{"compound": "TiNbN2", "space_group": "P4/mmm", "method": "PET-MAD-S 1.6 (machine-learned potential)", "volume [Å³ per atom]": 10}